First-principles data

crystal  functional  remark  migration energy of the Br–vacancy pair on Rh sites [eV]
bromine volume diffusion in crystalline fcc rhodium  RPBE  the same calculation in r2SCAN missed its lab check  2.00